Calculated properties

Within r2SCAN+rVV10, TiO2 in its rutile form (pseudomorphic (111) layer, equibiaxial strain +1%, crystal symmetry C2/c) (remark: not checked against measurements; its symmetry isn't settled) is found to have a strain energy referenced to the fully relaxed, stress-free cell of 8.0 meV per formula unit and a mean in-plane stress (positive for tension) of 3.8 GPa.